Simulation summary

Crystal  Space group  Case  Functional  Remark  Highest phonon wavenumber at q = 0 (without LO–TO splitting) [cm^-1]
FeNi2  #139  -  DFT (r2SCAN)  without LO-TO splitting  289
Zn5C2Te  #189  -  BLYP+D3  without LO-TO splitting  783
hcp cobalt  #194  +2.4% biaxial strain parallel to (0001), zero out-of-plane strain  MEAM (force field)  without LO-TO splitting  250
monoclinic sodium hydroxide  -  -  DFT (PBE)  without LO-TO splitting  3714
ordered W0.5Mo0.5SeTe  #156  ε_biax = +1.5% in the (0001) plane  rVV10  without LO-TO splitting  311
Ba2RuTaO6  #123  -  SevenNet-l3i5 (machine-learned potential)  without LO-TO splitting  685
Sn2GeCdO4  -  sheet  DFT (r2SCAN)  without LO-TO splitting  552
β-cobalt aluminide  -  -  DFT (PBEsol)  without LO-TO splitting  341